[DFT-r2SCAN] reduced-density amorphous InGaZnO4 (ρ = 5.53 g cm⁻³), O atom (neighbours Ga at 1.82 Å (which has 5 O), Ga at 1.88 Å (5 O), Zn at 1.92 Å (4 O); 3.46 Å from the defect) at interstitial H (charge -1; as H on metal; nearest metals In at 1.9 Å, In at 2.3 Å, Ga at 3.2 Å, In at 3.2 Å and In at 3.3 Å) (remark: such values missed their lab check; a learned potential made the glass; usually not the lowest form at this charge): quadrupole coupling C_Q of ¹⁷O = 5.03 MHz, field-gradient asymmetry η = 0.35